Computed values

At the LDA level, HgAsN in P3m1, trigonal shows a heat of formation of 0.23 eV atom⁻¹. According to SevenNet-0 (machine-learned potential), Zr4TiZn5 in P4/mmm has a heat of formation of -0.24 eV atom⁻¹. According to PBEsol, Rh7Pt in Fmm2 has a heat of formation of 0.04 eV atom⁻¹. According to r2SCAN, ordered AgAl₀.₂₅Ga₀.₇₅S₂ in C2, monoclinic has a heat of formation of -0.71 eV atom⁻¹. At the PET-MAD-S 1.6 (machine-learned potential) level, AlTi₄C₂Se in P6̄m2, hexagonal shows a heat of formation of -1.00 eV atom⁻¹. At the TPSS level, WLiRbO₄ in P6₃, hexagonal shows a heat of formation of -2.20 eV atom⁻¹. According to r2SCAN, Pt₄Mg₂B in Cmmm, orthorhombic has a heat of formation of -0.64 eV atom⁻¹. According to r2SCAN, Cr₃As₂O₈ in P1̄, triclinic (remark: not the ground state) has a heat of formation of -1.61 eV atom⁻¹. At the r2SCAN level, Ta₇PbO₉ in P4/mmm, tetragonal shows a heat of formation of -2.21 eV atom⁻¹. According to optB88-vdW, Pt₂YSi in P6₃/mmc, hexagonal (remark: doubtful: it includes the strain energy of another functional's geometry) has a heat of formation of -1.05 eV atom⁻¹. At the PET-OMAD-S (machine-learned potential) level, ordered Ba₀.₅Ca₀.₅CdBi₂ in Imma, orthorhombic shows a heat of formation of -0.49 eV atom⁻¹. At the r2SCAN level, ordered Mg₀.₇₅Zn₀.₂₅Se₀.₂₅S₀.₅Te₀.₂₅ in C2, monoclinic shows a heat of formation of -1.27 eV atom⁻¹.